Computed values

orthorhombic HfZnSi [Pnma] | r²SCAN | colour CIELAB (L*): 77 | colour CIELAB (a*): 0.00 | colour CIELAB (b*): 4 | colour CIELAB (C*): 4
rhombohedral Sc8CP3S3 [R-3m] | r²SCAN | colour CIELAB (L*): 59 | colour CIELAB (a*): -6 | colour CIELAB (b*): -9 | colour CIELAB (C*): 11
monoclinic HfNbS4 [P2/m] | r2SCAN+rVV10 | colour CIELAB (L*): 67 | colour CIELAB (a*): -5 | colour CIELAB (b*): 11 | colour CIELAB (C*): 12
orthorhombic EuPdCd [Pnma] | r²SCAN | colour CIELAB (L*): 78 | colour CIELAB (a*): 1 | colour CIELAB (b*): 4 | colour CIELAB (C*): 4